## AlBP2(100) surface (C2/m), 17.7 Å thick
PBE results
density of states within about 0.2 eV of the Fermi level: 0.177 states/eV per atom

## AlNbRu2(110) surface (P4/mmm), 8.8 Å thick
LDA results
density of states within about 0.2 eV of the Fermi level: 0.589 states/eV per atom

## CrB-type CaSi(001) surface (Cmcm), 7.7 Å thick
PBE results
density of states within about 0.2 eV of the Fermi level: 0.488 states/eV per atom

## Cu3Au-type HfRh3(111) surface, 6.8 Å thick
PBE results
density of states within about 0.2 eV of the Fermi level: 1.172 states/eV per atom

## C3NbTa2(100) surface (C2/m), 6.7 Å thick
PBEsol results
density of states within about 0.2 eV of the Fermi level: 0.322 states/eV per atom

## C4MoSi3 (P3m1)
PBE results
density of states within about 0.2 eV of the Fermi level: 0.174 states/eV per atom
shear modulus (Hill average): 140.1 GPa
Young's modulus (Hill average): 345.0 GPa
elastic constant C11: 429.3 GPa
elastic constant C12: 126.8 GPa
elastic constant C13: 81.14 GPa

## AlNiRuTa (P4mm)
PBE results
density of states within about 0.2 eV of the Fermi level: 0.914 states/eV per atom
mean Fermi velocity: 2.993 10⁵ m/s

## In2Pd, (010) thin film, film thickness ca. 7 Å, Miller indices {100} in the underlying tetragonal lattice, Ga substitution at the outermost In positions
PBEsol results
remark: doubtful
density of states within about 0.2 eV of the Fermi level: 0.381 states/eV per atom

## In3SSeTe(11-20) surface (P3m1), 8.3 Å thick
PBE results
density of states within about 0.2 eV of the Fermi level: 0.352 states/eV per atom

## PdPtSTe (R3m), freestanding sheet, 1L nanosheet
rev-vdW-DF2 results
density of states within about 0.2 eV of the Fermi level: 0.643 states/eV per atom

## Heusler FeRu2Si(110) surface, 4.2 Å thick
PBEsol results
density of states within about 0.2 eV of the Fermi level: 1.349 states/eV per atom
spin polarisation near the Fermi level: 26.70 %
largest spin moment on one atom: 2.858 μB

## NbReSi (P-62m), (10-10) surface, 17.9 Å film
PBE results
density of states within about 0.2 eV of the Fermi level: 0.560 states/eV per atom

## PdSi2Ti(010) surface (P2_1/m), 5.3 Å thick
PBEsol results
density of states within about 0.2 eV of the Fermi level: 0.714 states/eV per atom

## Ta2O5, (010) film, about 13 Å thick, with Se for the outermost O
PBEsol results
density of states within about 0.2 eV of the Fermi level: 0.408 states/eV per atom

## Al4CuRu(101) surface (P4/mmm), 6.7 Å thick
LDA results
remark: doubtful
density of states within about 0.2 eV of the Fermi level: 0.532 states/eV per atom

## Pd2SiGe (Pmc21)
BLYP results
density of states within about 0.2 eV of the Fermi level: 0.242 states/eV per atom

## Al3Co (Pm-3m), (111) surface, 10.8 Å film
LDA results
density of states within about 0.2 eV of the Fermi level: 0.468 states/eV per atom

## NbSi4W(100) surface (Cmmm), 9.1 Å thick
r²SCAN results
density of states within about 0.2 eV of the Fermi level: 0.494 states/eV per atom

## MoOs (P-6m2)
PBE results
density of states within about 0.2 eV of the Fermi level: 0.828 states/eV per atom
mean Fermi velocity: 4.989 10⁵ m/s

## NbV(100) surface (Cmmm), 4.8 Å thick
PBE results
density of states within about 0.2 eV of the Fermi level: 1.057 states/eV per atom

## L12 La3In (Pm-3m), (111) surface, 8.8 Å film
r²SCAN results
density of states within about 0.2 eV of the Fermi level: 1.211 states/eV per atom

## Cu(111) surface, 8.3 Å thick
PBE results
density of states within about 0.2 eV of the Fermi level: 0.332 states/eV per atom

## RuSc, (110) thin film, thickness ≈ 9 Å, Nb substituted for the outermost Sc
PBE results
density of states within about 0.2 eV of the Fermi level: 0.779 states/eV per atom

## ordered Zr0.2Ti0.8N (I4/m)
PW91 results
density of states within about 0.2 eV of the Fermi level: 0.430 states/eV per atom